First-principles data

According to PBEsol, CoPt3Cu2 (No. 25) has a bulk modulus K of 226 GPa.
According to r2SCAN, ordered Ba0.75Sr0.25Si2 (No. 164) has a bulk modulus K of 57 GPa.
According to PET-OMat-S+D3(BJ) (machine-learned potential), Ti4Au4Al3Tl (No. 215) has a bulk modulus K of 122 GPa.
According to PET-OMAD-S (machine-learned potential), SrAgAl5Ga (No. 99) has a bulk modulus K of 63 GPa.
At the MACE-MPA-0 (machine-learned potential) level, Cs2SrPb2Se4 (No. 12) shows a bulk modulus K of 13 GPa.
At the SevenNet-l3i5 (machine-learned potential) level, CrBO4 (No. 82) shows a bulk modulus K of 28 GPa.
At the PET-OMat-S (machine-learned potential) level, Hf3Rh2PdAl3 (No. 189) shows a bulk modulus K of 141 GPa.
At the PET-OMAD-S+D3(BJ) (machine-learned potential) level, Cs2SrCdAs2 (P-4m2) shows a bulk modulus K of 27 GPa.
According to PBEsol, BaMg2Au (No. 63) has a bulk modulus K of 35 GPa.
At the PBEsol level, NbCu2 (No. 194) shows a bulk modulus K of 187 GPa.
At the PBEsol level, FeIr2Pt (No. 119) shows a bulk modulus K of 292 GPa.
According to SevenNet-0+D3(BJ) (machine-learned potential), Cu2TeCl6 (R-3) has a bulk modulus K of 18 GPa.